Computed values

Calculations on the removal of one surface atom as H2O(g) on HBr-dosed m-HfO2(-111), initially clean, at an uptake of 5.3 HBr nm⁻² (1.31 nm^2 surface supercell) with RPBE//r2SCAN+rVV10 (remark: not checked against measurements; a rebuilt layer, which a real surface needn't reach; an upper bound) yield a removal energy (at the easiest site found, with any ligands taken from the surface) of 0.67 eV. Calculations on Co on Zn's site in MgZn3Se4 in P-43m (an ordered alloy) with r2SCAN meta-GGA yield a Bader charge of the Co atom (defect charge +1) of 0.91 e, a Bader charge of the Co atom (defect charge 0) of 0.85 e and a Bader charge of the Co atom (defect charge -1) of 0.54 e. Calculations on scandium at the silicon position neighboring titanium at the silicon position in 4H-silicon carbide (4H polytype, charge 0, spin 1/2, on the quasi-cubic site of Si and the quasi-cubic site of Si, about C1 symmetry, nucleus: C with 4 Si at 1.90 to 1.93 Å, 3.19 Å from the atom with the most spin) with r2SCAN on HSE06 geometries (remark: in a test radical the isotropic part was over 25% off the all-electron value) yield an isotropic ¹³C hyperfine coupling a of 6.49 MHz and an axial ¹³C hyperfine coupling b (A∥ = a + 2b) of 3.50 MHz. With r2SCAN on HSE06 geometries, we obtain for niobium at the gallium position in gallium nitride (GaN) (charge +1, spin 1/2, about C1 symmetry, nucleus: Ga with 4 N at 1.93 to 1.97 Å, 3.18 Å from the atom with the most spin) a quadrupole coupling eQVzz/h of ⁶⁹Ga of 13.2 MHz and a net spin on the atom (in its Voronoi cell) of 0.010 electrons. With one-shot HSE06 on r2SCAN+rVV10 orbitals and geometries, we obtain for a free-standing (-111) film of 6 cation layers cut from monoclinic (P21/c) HfO2 (with 2 H2O taken up on each face, doped with 2 Gd for Hf and 1 O vacancy per 44 Å² cell, dopants in the second cation layer) (remark: not checked against measurements) a solution energy (taking up bixbyite Gd2O3 and giving off monoclinic HfO2) of 0.528 eV per Gd. With HSE06 hybrid DFT, we obtain for zirconium at the aluminum position in Ga3AlP4 in P-43m (ordered alloy) (remark: less sure for a partly filled d or f shell; this method missed its lab check) a transition level above valence band (+1/0) of 1.43 eV, a transition level below conduction band (+1/0) of 0.86 eV, a transition level above valence band (0/-1) of 2.11 eV and a transition level below conduction band (0/-1) of 0.18 eV. Calculations on nitrogen at the oxygen position in cubic yttrium oxide (spin state with total moment 1 μB for defect charge 0 and 0 μB for defect charge -1) with DD-r2SCAN + one-dimensional multiphonon theory with HSE06 coupling (remark: the host also self-traps holes; from an extrapolated curve; other routes probably dominate; such values missed their lab check badly, and real capture can be far faster) yield a direct multiphonon capture cross-section at 300 K (hole capture at charge -1) of 1.1e-24 cm². Calculations on indium at the titanium position in rhombohedral barium titanate with HSE06 hybrid DFT (remark: the host's gap is unsure; set by a bond between the host's own atoms, which hardly bind the guest; not checked against measurements) yield a transition level above valence band (+1/-1) of 0.64 eV and a transition level below conduction band (+1/-1) of 3.52 eV. With r2SCAN on r2SCAN+rVV10 geometries, we obtain for a Mn atom (in CHMnO2; bonded to O, and to 3 O of the surface) of the adsorbed product of the step O-Mn(EtCp)* + HCOOH → O-Mn(O2CH)* + EtCpH (earlier: Mn(EtCp)2 binds at O-H and loses EtCp as EtCpH) on α-cristobalite SiO2(101) surface with 4.9 single silanol groups per nm² (at a coverage of 0.61/nm²) (remark: the product may have lower forms) a Bader charge of Mn (ground state) of 1.52 e and a local spin moment of Mn (ground state) of 4.32 μB. With HISS, we obtain for chromium at the silicon position in sinoite (disilicon dinitride oxide) (spin state with total moment 3 μB for defect charge -3 and 4 μB for defect charge -4) (remark: one charge is never the lowest (negative U); the same atoms are lower as another defect; the spin is unsure; an unsure charge correction; such values missed their lab check) a vertical photoionization energy (electron release from charge -4) of 1.70 eV and a vertical emission energy if radiative (hole capture at charge -4) of 5.73 eV. With HSE06 on r2SCAN geometries, we obtain for an O atom (bonded to 3 Ga; 2.72 Å from the defect) at interstitial H (charge -1; as H on metal; nearest metals Zn at 1.6 Å, Ga at 1.8 Å, Ga at 2.4 Å, Ga at 2.8 Å and Ga at 2.9 Å) in amorphous In-Ga-Zn oxide (In:Ga:Zn = 1:4:1) (remark: such values missed their lab check; a learned potential made the glass; usually not the lowest form at this charge; includes a lasting rearrangement of the glass) a quadrupole coupling C_Q of ¹⁷O of 5.19 MHz. With RPBE//rev-vdW-DF2, we obtain for the splitting of surface-bound RuF4 into adsorbed RuF3 and one fluorine adatom on the aluminum-terminated (100) face of RuAl precovered with 7.4 carbon atoms per square nanometer (simulation cell of 1.07 nm² in the surface plane) (remark: the surface itself rearranges; the layer rearranges into a lower form than its reference; the layer has a lower arrangement that the search missed; counts from the reactant's rearranged layer; the search may have missed a lower arrangement of the layer; further bonds break past the saddle) an activation barrier from the adsorbed reactant of 0.28 eV. Calculations on the reaction Al-N-H* + AlCl3 → Al-N-AlCl2* + HCl (next cycle's ligand exchange; following N-H* + AlMe3 → N-AlMe2* + CH4 and then N-AlMe2* + NH3 → N-AlMe(NH2)* + CH4 and then N-AlMe(NH2)* + NH3 → N-Al(NH2)2* + CH4; the grafted Al is bonded to one N and two NH2 of the surface) on (0001)-oriented beta-Si3N4 with surface concentrations of 6.0 NH2/nm2 and 6.0 NH/nm2 (slab area 1.50 nm² per cell) with transition-state theory on rev-vdW-DF2//r2SCAN+rVV10 (remark: r2SCAN+rVV10 missed its lab check on barriers; the products lie above the transition state) yield a log10 of the rate constant of crossing the barrier in s⁻¹ (from the adsorbed state, 100 °C) of 2.6, a log10 of the rate constant of crossing the barrier in s⁻¹ (from the adsorbed state, 200 °C) of 4.6, a log10 of the rate constant of crossing the barrier in s⁻¹ (from the adsorbed state, 300 °C) of 6.0 and a log10 of the rate constant of crossing the barrier in s⁻¹ (from the adsorbed state, 400 °C) of 6.9. Calculations on the aqueous cleavage of the Si-O bond of Si(OH)2-O in the ring Si(OH)2O(SiH2O)4 (a cluster model of SiO2) by HF with H3PO4 (3 further explicit waters, etchant at 1 mol/L, its parts already together, associative path) with LC-ωPBE-D3(BJ)/SMD//B3LYP-D4 (remark: this method missed its lab check) yield a Gibbs energy of the reactant complex relative to the separated reactants (25 °C) of 6.4 kJ/mol, a Gibbs energy of the first transition state relative to the separated reactants (Si-F forms and H transfer, 25 °C) of 44.6 kJ/mol, a Gibbs energy of the first intermediate relative to the separated reactants (adduct, 25 °C) of 24.0 kJ/mol, a Gibbs energy of the second intermediate relative to the separated reactants (adduct, 25 °C) of 26.5 kJ/mol, a Gibbs energy of the third transition state relative to the separated reactants (Si-O breaks, 25 °C) of 35.6 kJ/mol and a Gibbs energy of the product complex relative to the separated reactants (25 °C) of 10.6 kJ/mol. Calculations on an O atom (neighbours Ga at 1.92 Å (which has 4 O), Zn at 1.96 Å (4 O), Zn at 2.03 Å (3 O), Zn at 2.15 Å (5 O); 2.89 Å from the defect) at an O vacancy (charge 0; the missing O was bonded to 1 Ga and 2 Zn; nearest metals Ga at 1.5 Å, Zn at 1.7 Å, Zn at 2.2 Å, Zn at 3.1 Å and Zn at 3.2 Å) in amorphous phase of In-Ga-Zn-O with 1:1:4 cation stoichiometry with HSE06 ΔSCF on r2SCAN geometries (remark: not checked against measurements; a learned potential made the glass) yield a core-level O 1s binding-energy shift (relative to its element's mean in the defect-free film) of 0.22 eV. Calculations on a Ga atom (neighbours O at 1.85, 1.86, 1.90 and 1.92 Å; nearest metal Ga at 2.87 Å; 1.82 Å from the defect) at an O vacancy (charge +2; the missing O was bonded to 2 Ga and 1 Zn; nearest metals Ga at 1.8 Å, Zn at 2.3 Å, Ga at 2.4 Å, Ga at 3.1 Å and Ga at 3.1 Å) in amorphous Ga-Zn oxide (Ga:Zn = 2:1) with r2SCAN meta-GGA (remark: such values missed their lab check; a learned potential made the glass) yield a quadrupole coupling C_Q of ⁷¹Ga of 33.6 MHz and a field-gradient asymmetry η of 0.13.